DFT results

[r²SCAN] cubic KMoO3 (Pm-3m, #221), wavelength: 1064, thickness: 10: smallest eigenvalue of the plasma frequency tensor = 5.08 eV, energy width ΔE of the transparent range above the lowest plasmon resonance = 1.18 eV, reflectivity R(λ = 1064 nm) = 94 %, −ε′/ε″ (1064 nm) = 8.28, perceptual lightness L* = 53, a* (+ red, − green) = 68